Calculated properties

Q: What does WC give for wurtzite lithium bromide?
A: The theoretical smallest direct gap is 4.833 eV.
As measured, LiBr (rock salt, Fm-3m) has a band gap of 7.6 eV (mostly low-temperature values).